DFT results

TiCrCN (space group R3m), keeping the TiWCN lattice | r2SCAN | avg. NN distance rNN: 2.110 Å | mean Cr-site bond distance (CN = 6): 2.161 Å
SrAl2TiO6 (space group P-3m1), keeping the SrAl2HfO6 lattice | PBE | avg. NN distance rNN: 1.944 Å | mean Ti-site bond distance (CN = 8): 2.150 Å
Zr3Ag (space group Pm-3m), -1.5% biaxial strain in the (001) plane, other dimensions held | PBEsol | avg. NN distance rNN: 3.026 Å | shortest Ag–neighbor distance in the first coordination shell: 3.026 Å | largest Ag–ligand distance in the first coordination shell: 3.049 Å
D022 TaAl3, keeping the TaGa3 lattice | PBEsol | avg. NN distance rNN: 2.671 Å | mean Al-site bond distance (CN = 12): 2.802 Å
NiTe (space group P63/mmc), keeping the TiTe lattice | PBE | avg. NN distance rNN: 2.801 Å | mean Ni-site bond distance (CN = 6): 2.801 Å
LuTaPtZn (space group P4mm), keeping the ZrTaPtZn lattice | r2SCAN | avg. NN distance rNN: 2.757 Å | mean Lu-site bond distance (CN = 10): 2.913 Å
Hf3Zr3C4 (space group P3m1), keeping the Hf3Ti3C4 lattice | r2SCAN | avg. NN distance rNN: 2.209 Å | mean Zr-site bond distance (CN = 3): 2.199 Å
LiY3Pd2Zn2 (space group R-3m), on the lattice of LiY3Pd2Cd2 | PBE | avg. NN distance rNN: 2.848 Å | mean Zn-site bond distance (CN = 7): 2.819 Å
Zr2TiMoS8 (space group P2/m), under uniaxial strain of +2% in the [100] direction, other dimensions fixed | rev-vdW-DF2 | avg. NN distance rNN: 2.470 Å | shortest Mo–neighbor distance in the first coordination shell: 2.462 Å | largest Mo–ligand distance in the first coordination shell: 2.472 Å
Nb2SeC (space group Imm2), keeping the Nb2SC lattice | PBEsol | avg. NN distance rNN: 2.312 Å | mean Se-site bond distance (CN = 6): 2.497 Å
W2SSe3, 2D sheet, ΔL/L0 = +3% along the in-plane direction orthogonal to a shortest lattice vector, other dimensions clamped | r2SCAN | avg. NN distance rNN: 2.481 Å | vertical distance between the top and bottom atoms: 3.345 Å | shortest S–neighbor distance in the first coordination shell: 2.420 Å | largest S–ligand distance in the first coordination shell: 2.431 Å
InBP2 (space group P3m1), under uniaxial strain of +3% in the [0001] direction, other dimensions fixed | r2SCAN | avg. NN distance rNN: 2.159 Å | shortest B–neighbor distance in the first coordination shell: 1.988 Å | largest B–ligand distance in the first coordination shell: 2.202 Å